Compound	System	Method	Remark	Hole trapping cross-section at 300 K, direct multiphonon mechanism, trap charge 0 before capture [cm²]
monoclinic HfO2	Cr at the Hf position (Cr_Hf), net spin moment: 1 μB for charge +1, 2 μB for charge 0	r2SCAN + one-dimensional multiphonon theory with HSE06 coupling	the host also self-traps holes; from an extrapolated curve; such values missed their lab check badly, and real capture can be far faster	3.1e-16